formula	symmetry	case	method	remark	surface energy [J/m²]
Gd3Ni6Ga2	Im-3m	(110) surface	r2SCAN	-	1.37
CaMo2O4	Fd-3m	(211) surface	r²SCAN+U	may be polar	1.62
Zr₃NiO	Cmcm, no. 63	(001) slab, NSP calculation	PBEsol	-	2.01
Ca(SCN)2	C2/c	(001) surface	r2SCAN	-	0.20
Ti₂InC MAX phase	-	(101̄1) slab	r2SCAN	-	2.03
Pb₃Zr₂TiO₉	P3m1, no. 156	(0001) slab	r2SCAN	-	1.08
Nb₃Al₂	P4/mbm, no. 127	(221) slab	r2SCAN	perhaps lowered by a distortion	2.47
AcAgBi₂	P4/nmm, no. 129	(100) slab	r²SCAN+rVV10	-	0.90
CaAl2As2O7	R32	(01-12) surface	r2SCAN	-	0.96
TiV₅	P1̄, no. 2	(11̄1) slab	r2SCAN	-	2.46
Ta₂Cr₂C₃	C2/m, no. 12	(101) slab	r2SCAN	-	2.03
indium oxyhydroxide	Pmn2₁, no. 31	(010) slab	r²SCAN+rVV10	-	1.08
beta-tellurium monoiodide	-	(101̄) slab	r²SCAN+rVV10	-	0.16
Ta₄Fe₃	P6/mmm, no. 191	(101̄1) slab	r2SCAN	-	3.00
Ho2O2Se	I4/mmm	(105) surface	r2SCAN	-	0.99
Ta₂CrB₂	P4/mbm, no. 127	(100) slab, NSP calculation	PBEsol	-	4.09